First-principles data

| Crystal | Case | Theory | Remark | Result |
|---|---|---|---|---|
| a free-standing (001) film of 6 cation layers cut from antipolar orthorhombic (Pbca) ZrO2 | indexed on a 10.1 × 5.3 × 5.1 Å cell, bare, doped with 1 Ti for Zr per 53 Å² cell, dopants in the second cation layer | r2SCAN+rVV10 | not checked against measurements; includes a lasting rearrangement of the host | mean change on doping in the bond vectors of cation layer 1 (counted from the face near the dopants) 0.37 Å; mean change on doping in the bond vectors of cation layer 2 (counted from the face near the dopants) 0.34 Å; mean change on doping in the bond vectors of cation layer 3 (counted from the face near the dopants) 0.16 Å; mean change on doping in the bond vectors of cation layer 4 (counted from the face near the dopants) 0.03 Å; mean change on doping in the bond vectors of cation layer 5 (counted from the face near the dopants) 0.01 Å; mean change on doping in the bond vectors of cation layer 6 (counted from the face near the dopants) 0.01 Å |
| unsupported 6-cation-layer (001) slab cleaved from ferroelectric o-ZrO2 (Pca21) | polar axis c, 1×2 cell, 2 OH⁻ on the positive face and 2 H⁺ on the negative face, doped with 1 La for Zr plus 1 interstitial H per 53 Å² cell, dopants in the outermost cation layer at the negative face | r2SCAN+rVV10 | not checked against measurements | mean change on doping in the bond vectors of cation layer 1 (counted from the polarization's positive face) 0.01 Å; mean change on doping in the bond vectors of cation layer 2 (counted from the polarization's positive face) 0.01 Å; mean change on doping in the bond vectors of cation layer 3 (counted from the polarization's positive face) 0.02 Å; mean change on doping in the bond vectors of cation layer 4 (counted from the polarization's positive face) 0.05 Å; mean change on doping in the bond vectors of cation layer 5 (counted from the polarization's positive face) 0.18 Å; mean change on doping in the bond vectors of cation layer 6 (counted from the polarization's positive face) 0.31 Å |
| substrate-free Hf0.5Zr0.5O2 film 6 cation layers thick, cut parallel to the (001) plane of the monoclinic P21/c crystal | planes alternating Hf and Zr, 2×1 in-plane supercell, unpassivated, 2 Ga substituting Hf plus 1 O vacancy per 53 Å² surface cell, dopants mid-film | r2SCAN+rVV10 | not checked against measurements; the doped film is only metastable | mean change on doping in the bond vectors of cation layer 1 (counted from the face with the higher vacuum level before doping) 0.25 Å; mean change on doping in the bond vectors of cation layer 2 (counted from the face with the higher vacuum level before doping) 0.34 Å; mean change on doping in the bond vectors of cation layer 3 (counted from the face with the higher vacuum level before doping) 0.53 Å; mean change on doping in the bond vectors of cation layer 4 (counted from the face with the higher vacuum level before doping) 0.30 Å; mean change on doping in the bond vectors of cation layer 5 (counted from the face with the higher vacuum level before doping) 0.09 Å; mean change on doping in the bond vectors of cation layer 6 (counted from the face with the higher vacuum level before doping) 0.05 Å |